Calculated properties

[r2SCAN+rVV10] Cmc21 Ge2ON2(110) on Pcca BiGaO3(001): work of separation = 1.85 J/m², shortest distance across = 1.80 Å, interface dipole = 0.58 eV
[r2SCAN+rVV10] P6/mmm YSi2(10-10) on C2/m Lu2Si2O7(110) (remark: this method failed a lab check: work of separation): work of separation = 0.71 J/m²
[r2SCAN+rVV10] titanium digermanide (001) deposited on tantalum disilicide (0001): work of separation = 4.33 J/m², shortest distance across = 2.57 Å, contact potential = -0.20 eV
[r2SCAN+rVV10] rhombohedral barium titanate (11-20) deposited on zirconium molybdate (001): work of separation = 1.14 J/m², shortest distance across = 2.00 Å, interface dipole = -0.69 eV
[r2SCAN+rVV10] interface between silver(001) and divanadium carbide (111) (ζ-Fe2N type): work of separation = 2.36 J/m², work of adhesion (at most twice the metal's surface energy) = 2.36 J/m², contact angle = 35 degrees, spacing = 1.37 Å
[r2SCAN+rVV10] I4/mcm Fe2B(101) on P-3m1 La2O2Se(01-11) (remark: this method failed a lab check: work of separation): work of separation = 1.70 J/m²
[r2SCAN+rVV10] Bi2MoO6(120) deposited on ScAl3N4(010) [wurtzite (11-20)]: work of separation = 1.64 J/m², shortest distance across = 1.79 Å, interface dipole = 0.14 eV
[r2SCAN+rVV10] lanthanum gallate (001) deposited on Si3Ge(112) [diamond structure (110)]: work of separation = 1.91 J/m², shortest distance across = 1.75 Å, interface dipole = -2.15 eV
[r2SCAN+rVV10] Mn3Ga(001) deposited on manganese titanate (01-12) (remark: this method failed a lab check: work of separation): work of separation = 1.61 J/m²
[r2SCAN+rVV10] ThNi2(10-11) deposited on Cu2CdSiSe4(010) (remark: this method failed a lab check: work of separation): work of separation = 1.43 J/m²
[r2SCAN+rVV10] P63/mmc WS2(0001) on P63mc CdSe(10-10): work of separation = 0.26 J/m², shortest distance across = 3.28 Å, interface dipole = -0.25 eV
[r2SCAN+rVV10] TiPtGe(100) deposited on ruthenium diarsenide (101): work of separation = 2.72 J/m², shortest distance across = 2.51 Å, interface dipole = -0.35 eV
[r2SCAN+rVV10] Cmcm CaTi2O4(001) on P63mc AlN(10-10) (remark: this method failed a lab check: work of separation): work of separation = 3.37 J/m²
[r2SCAN+rVV10] BeO2H2(001) deposited on indium arsenide (110): work of separation = 0.45 J/m², shortest distance across = 2.30 Å, interface dipole = -0.92 eV
[r2SCAN+rVV10] calcium oxide (100) deposited on potassium bismuth sulfide (11-20): work of separation = 0.44 J/m², shortest distance across = 2.94 Å, interface dipole = -0.15 eV
[r2SCAN+rVV10] zinc diphosphide (001) deposited on NaHoS2(10-14): work of separation = 0.51 J/m², shortest distance across = 2.42 Å, interface dipole = 0.72 eV
[r2SCAN+rVV10] Fm-3m PaN(111) on P-31m InSiTe3(0001) (remark: this method failed a lab check: work of separation): work of separation = 2.06 J/m²
[r2SCAN+rVV10] lanthanum indate (100) deposited on bismuth scandate (010): work of separation = 2.49 J/m², shortest distance across = 2.03 Å
[r2SCAN+rVV10] interface between molybdenum(110) and hafnium oxide (001) (tetragonal zirconia structure) (remark: this method failed a lab check: a work of adhesion's change between two substrates): work of separation = 2.12 J/m², work of adhesion (at most twice the metal's surface energy) = 2.12 J/m², contact angle = 112 degrees
[r2SCAN+rVV10] interface between indium(101) and magnesium fluoride (100) (rutile type) (remark: this method failed a lab check: a work of adhesion's change between two substrates): work of separation = 0.22 J/m², work of adhesion (at most twice the metal's surface energy) = 0.22 J/m², contact angle = 125 degrees
[r2SCAN+rVV10] interface between copper(111) and niobium carbide (110) (rock salt type): work of separation = 3.46 J/m², work of adhesion (at most twice the metal's surface energy) = 3.46 J/m², contact angle = 30 degrees, spacing = 1.99 Å
[r2SCAN+rVV10] molybdenum diselenide (0001) deposited on cobalt sulfarsenide (010): work of separation = 0.33 J/m², shortest distance across = 3.23 Å, interface dipole = -0.06 eV
[r2SCAN+rVV10] P-3m1 SrMg2Bi2(0001) on I-42d MgGeAs2(110): work of separation = 0.72 J/m², shortest distance across = 2.51 Å, interface dipole = -1.12 eV
[r2SCAN+rVV10] cubic zinc sulfide (110) deposited on lithium tantalate (11-20): work of separation = 1.19 J/m², shortest distance across = 1.98 Å
[r2SCAN+rVV10] calcium magnesium nitride (0001) deposited on Ba3P4(100): work of separation = 0.90 J/m², shortest distance across = 1.84 Å, interface dipole = -0.58 eV
[r2SCAN+rVV10] ThNi2(10-11) deposited on ruthenium diarsenide (010) (remark: this method failed a lab check: work of separation): work of separation = 2.38 J/m²
[r2SCAN+rVV10] Pm-3m Cu3Au(100) on I4/mmm Ba2SnO4(001) (remark: this method failed a lab check: work of separation): work of separation = 0.83 J/m²
[r2SCAN+rVV10] nickel subsulfide (10-11) deposited on protactinium nitride (100): work of separation = 2.62 J/m², shortest distance across = 1.99 Å, contact potential = 2.05 eV
[r2SCAN+rVV10] interface between vanadium(110) and BaO-terminated barium titanate (001) (cubic perovskite type) (remark: the interface didn't stay intact; this method failed a lab check: a work of adhesion's change between two substrates): work of separation = 1.15 J/m², work of adhesion (at most twice the metal's surface energy) = 1.15 J/m², contact angle = 127 degrees
[r2SCAN+rVV10] aluminum antimonide (110) deposited on rhombohedral copper aluminum oxide (01-12): work of separation = 0.98 J/m², shortest distance across = 1.92 Å, interface dipole = 1.17 eV
[r2SCAN+rVV10] CuMnAs(100) deposited on nickel disilicide (111): work of separation = 2.31 J/m², shortest distance across = 2.33 Å, contact potential = -0.55 eV
[r2SCAN+rVV10] rhombohedral indium monoselenide (0001) deposited on indium phosphide (111)B: work of separation = 0.35 J/m², shortest distance across = 2.68 Å, interface dipole = -0.27 eV